amorphous ternary oxide containing gallium and zinc in a mole ratio of 5 to 1, O atom (bonded to 2 Ga and 1 Zn; 2.84 Å from the defect) at an O vacancy (charge 0; the missing O was bonded to 3 Ga; nearest metals Ga at 1.6 Å, Ga at 1.6 Å, Ga at 2.3 Å, Ga at 3.3 Å and Ga at 3.7 Å) by HSE06 on r2SCAN geometries (remark: such values missed their lab check; a learned potential made the glass) -> nuclear quadrupole coupling constant C_Q of ¹⁷O 5.71 MHz
a-SiO2 (4.1 OH/nm²), reaction O-[C4H12NSi]* + Hf(NEtMe)4 → O-Hf(NEtMe)3* + [C4H12NSi]NEtMe (Hf(NEtMe)4 = tetrakis(ethylmethylamido)hafnium) at a full inhibitor layer of bis(dimethylamino)dimethylsilane (bound by SiMe2(NMe2)2 + H* → SiC4H12N* + C2H7N; 2.1 per nm²), less one molecule per cell,, cell footprint 1.45 nm², gas pressure set to 10 Pa by transition-state theory on optB88-vdW//r2SCAN+rVV10 (remark: not checked against measurements; one patch of a glass that a learned potential made; the reference layer relaxed to a lower form; the slab has a lower form; with estimated vibrations) -> log10(r_net / s⁻¹) per site at 150 °C, competing reactions neglected -13.3, log10(r_net / s⁻¹) per site at 250 °C, competing reactions neglected -11.4, log10(r_net / s⁻¹) per site at 350 °C, competing reactions neglected -10.1
an O vacancy holding one H in amorphous InGaZnO4 of low density (4.75 g/cm³), charge 0, with H bonded to In at 1.76 Å, Zn at 1.93 Å, and 2.67 Å from the nearest O by r²SCAN (remark: a learned potential made the glass) -> net charge on H by Bader partitioning -0.37 e
amorphous Ta2O5 with 4.7 OH per nm², reaction [C2H3O2]* + Ru(tmm)(CO)3 → [C2H3O2]Ru(tmm)(CO)2* + CO (Ru(tmm)(CO)3 = tricarbonyl(trimethylenemethane)ruthenium) at a full inhibitor layer of acetic acid (bound by AcOH + OH* → C2H3O2* + H2O; 3.9 per nm²), less one molecule per cell,, 1.27 nm² cell, gas at 10 Pa by transition-state theory on ωB97M-V//r2SCAN+rVV10 (remark: not checked against measurements; from a constrained structure, not a true saddle; one patch of a glass that a learned potential made; the slab has a lower form; with estimated vibrations) -> Arrhenius parameter Ea for the rate constant from the adsorbed state at 250 °C 1.83 eV, log k (base 10, k in s⁻¹) for the surface reaction from the adsorbed state at 250 °C -4.9, log10 of the reverse rate constant in s⁻¹ at 250 °C 7.3, log10 of the reaction probability per surface collision at 250 °C -11.9
otherwise H-covered GaN(000-1), reaction CH3* + H* → CH4(g) (recombinative desorption) at two neighbouring top atoms (N-CH3 and N-H), H on three top atoms in four, 1.05 nm² cell by RPBE//r2SCAN+rVV10 (remark: r2SCAN+rVV10 missed its lab check on barriers; a higher saddle may lie on the way; a spin crossing wasn't calculated; the saddle covers only part of the step) -> Ea 3.71 eV
CH3C(CH2)OH/Ru(10-15) by r2SCAN+rVV10//rev-vdW-DF2 (remark: the same calculation in rev-vdW-DF2 missed its lab check) -> adsorbate binding energy (negative = attractive) -2.23 eV, formation energy E_f with respect to gaseous CH4, H2O and H2 1.50 eV
Pca2₁ Hf0.5Zr0.5O2 with 6.25% Ga on cation sites, compensated by vacancies on 1.56% of O sites, uniform switching with polar-spacer interchange, (001) film, ε_biax = -2%, one quasirandom Hf15Zr15Ga2O63 cell by PBEsol (remark: the same calculation in r2SCAN+rVV10 missed its lab check; real films switch at far lower fields) -> forward intrinsic coercive field (maximum-slope estimate from the switching path) 8.7 MV/cm, theoretical intrinsic coercivity from the steepest slope of the polarization-reversal path, backward 6.6 MV/cm
isolated slab with 6 metal-atom layers built from bulk ferroelectric Pca21 ZrO2 in the (010) orientation, polar axis along c, 1 O replaced by NH on each surface per 27 Å² cell by r2SCAN+rVV10 (remark: not checked against measurements) -> out-of-plane distance between metal-ion layers 1 and 2, numbered from each free surface and averaged over the two 2.534 Å, out-of-plane distance between metal-ion layers 2 and 3, numbered from each free surface and averaged over the two 2.699 Å, out-of-plane distance between metal-ion layers 3 and 4, numbered from each free surface and averaged over the two 2.360 Å
Ir(111)-(2×2) with 0.25 ML of O in fcc sites, C atom (in C10H9Ru; bonded to H, 2 C and Ru; one of 9 alike) of the adsorbed product of the step RuCp2 → C10H9Ru* + H* (RuCp2 dissociates at a C-H bond of a ring), surface coverage 0.98 nm⁻² by RPBE ΔSCF on r2SCAN+rVV10 geometries (remark: not checked against measurements; the product may have lower forms) -> C 1s core-level shift (CLS) referenced to C with one H, 2 C and one Ru as neighbors in the free ruthenocene molecule, with the adsorbate-free substrate's work function added -0.15 eV
gaseous hexafluoroacetylacetone (enol) (Hhfac), C atom (bonded to 3 F and C; C-F 1.32 to 1.35 Å, C-C 1.54 Å), isolated molecule by HSE06 ΔSCF on r2SCAN+rVV10 geometries -> C 1s BE (vs. E_vac, one-point calibration to experiment) 299.05 eV, C 1s binding energy shift relative to C bonded to 4 H in gas-phase CH4 8.21 eV
pristine InP(110) after adsorption of 4.1 HCl/nm², 1.47 nm² supercell by r2SCAN+rVV10 -> N_broken (back bonds, per cell) 0.0
polar orthorhombic (Pca21) Hf0.5Zr0.5O2 with Sc on 6.25% of the cation sites and F on 3.12% of the anion sites, stress-free, one quasi-random Hf15Zr15Sc2O62F2 cell by r2SCAN+rVV10 (remark: not checked against measurements) -> B_VRH 217 GPa, shear modulus G (VRH) 113 GPa
solid Rh(C6H8)(C5H4Me) (C6H8 has SMILES C1=CCCC=C1), molecular crystal, space group P21/c, 4 formula units per primitive cell, hypothetical packing copied from the Ir analogue by PBE0-D4//rev-vdW-DF2 (remark: the same calculation in rev-vdW-DF2 missed its lab check on differences between like compounds) -> static sublimation energy without vibrational contributions 92.0 kJ mol⁻¹, sublimation enthalpy at 298 K, estimated as the static lattice energy magnitude minus 2RT 87.0 kJ mol⁻¹, D4 dispersion contribution to the static sublimation energy 101.8 kJ mol⁻¹
oxygen vacancy after N addition in the near-interface region of Al2O3 (amorphous) on In2O3(001) (bixbyite), at a depth of 7.3 Å from interface 1 in bixbyite In2O3 by HSE06 (remark: one site in one model) -> net spin magnetic moment in charge state +1 0.00 μB, d(N–O), shortest bond of the N atom, q = +1 1.55 Å, partial charge of the nitrogen atom from intrinsic atomic orbitals, charge state +1 -0.58 e
an adlayer of BH on Rh(211), 1.07 nm² cell by RPBE//rev-vdW-DF2 (remark: lies above a mixture of thinner and denser layers in rev-vdW-DF2) -> mean energy of formation per adsorbate from BH3(g) and H2(g) at 15.0 per nm² -1.50 eV
reaction Rh(cyclo[CCHCHCHCH])* → Rh* + cyclo[CCHCHCHCH]* on Si-terminated MnP-type RhSi(011) (axes b < a < c) by rev-vdW-DF2 (remark: this method missed its lab check; the saddle has no imaginary mode on a rigid slab) -> Ea from the adsorbed reactant 1.65 eV
β-Si3N4(0001) slab carrying 6.0 OH and 6.0 NH surface groups per nm², reaction O-H* + Ru(tmm)(CO)3 → O-Ru(CO)3(tmm·H)* (Ru(tmm)(CO)3 = tricarbonyl(trimethylenemethane)ruthenium) at a full inhibitor layer of (dimethylamino)trimethylsilane (bound by SiMe3(NMe2) + H* → SiC3H9* + C2H7N; 2.0 per nm²), less one molecule per cell,, cell footprint 1.50 nm², gas pressure set to 10 Pa by transition-state theory on rev-vdW-DF2//r2SCAN+rVV10 (remark: not checked against measurements; the slab has a lower form; with estimated vibrations) -> Arrhenius parameter Ea for the rate constant from the adsorbed state at 250 °C 1.26 eV, log k (base 10, k in s⁻¹) for the surface reaction from the adsorbed state at 250 °C 0.4, log10 of the reverse rate constant in s⁻¹ at 250 °C 2.5, log10(r_fwd / s⁻¹) per site at 250 °C, reverse reaction neglected -8.6
MoF6 adsorbed on Mo(110) precovered with 5.3 CH3 per nm², 1.12 nm² cell by rev-vdW-DF2 (remark: this method missed its lab check on clean surfaces; it binds differently on the clean surface) -> weakening of adsorption relative to the clean surface (positive if weaker) -0.03 eV
bare Ru(0001) versus AlN(0001), with NH2 on three in four of the top Al atoms and NH3 on the rest, initial uptake of tricarbonyl(trimethylenemethane)ruthenium after the inhibitor 3-hexyne (100 Pa; a full layer wherever it stays), precursor at 10 Pa by transition-state theory on r2SCAN+rVV10 (no better than guessing on published processes) (remark: this method missed its lab check on sticking probabilities; first steps on ideal surfaces, not a film's selectivity; this approach missed its lab check on selectivity; uptake on AlN may be too low; uptake on Ru(0001) is rough) -> log10 of the uptake rate ratio of Ru(0001) to AlN at 150 °C -2.2, log10 of the uptake rate ratio of Ru(0001) to AlN at 250 °C -2.0, log10 of the uptake rate ratio of Ru(0001) to AlN at 350 °C -1.9
wurtzite zinc monoxide, V_Zn defect, charge -1, spin 1/2, about Cs symmetry, nucleus: Zn with 4 O at 1.89 to 2.02 Å, 5.18 Å from the atom with the most spin, mean of 2 alike by r2SCAN on HSE06 geometries (remark: the isotropic part lacks core polarization) -> ⁶⁷Zn Fermi contact parameter a -4.16 MHz, b(⁶⁷Zn) (hyperfine convention A∥ = a + 2b) 0.82 MHz
the gas-phase dissociative electron attachment e⁻ + PbCl3 → PbCl2 + Cl⁻ by ωB97M-V//ωB97X-D3(BJ) (remark: not checked against measurements) -> thermochemical threshold Eth(0 K) -2.51 eV
gaseous ZrF2Cl, name: chlorodifluorozirconium by ωB97X-D3(BJ) -> zirconium–fluorine distance (centre to ligand) 1.906 Å, Zr–Cl distance 2.347 Å, Cl-Zr-F bond angle 120 deg, fluorine–zirconium–fluorine angle 119 deg
gas-phase W(CO)2(PH3) fragmentation yielding W(CO)(PH3) and CO by B2GP-PLYP-D3(BJ)//ωB97X-D3(BJ) (remark: not checked against measurements) -> D_0 3.07 eV
single Au atom on free-standing monolayer 1H-WS2 with one S of the top layer substituted by O by RPBE on r2SCAN+rVV10 geometries (remark: not checked against measurements; a trap on the path costs more to leave) -> crossing barrier from the upper face to the lower face, with the landed adatom as initial state 7.28 eV, crossing barrier from the lower face to the upper face, with the landed adatom as initial state 7.67 eV